Calculations on B1 yttrium monoselenide with r2SCAN yield a colour parameter L* of 82, a CIELAB a* of 3, a CIELAB yellow-blue coordinate b* of 46 and a C* (CIELAB color) of 46.
Calculations on Ba<sub>2</sub>PdAu<sub>7</sub> (No. 115) with r2SCAN yield a mean atoms-in-molecules (AIM) charge on Ba of 1.41 e, a mean atoms-in-molecules (AIM) charge on Pd of -0.14 e and a mean atoms-in-molecules (AIM) charge on Au of -0.38 e.